Simulation summary

| Crystal | System | Functional | Remark | Passivation reaction energy (negative if exothermic) exchanging atoms with trigonal Se and N2 molecules (Fermi level at mid-gap of Al0.25Ga0.75N) [eV] |
|---|---|---|---|---|
| Se-substituted N dangling bond (three Ga back-bonds) near the Si3N4/polar Al0.25Ga0.75N interface | 1.0 Å into the Al0.25Ga0.75N from interface 2, the N face, (000-1), of Al0.25Ga0.75N against Si3N4 | HISS | one site in one model; not checked against measurements | -0.57 |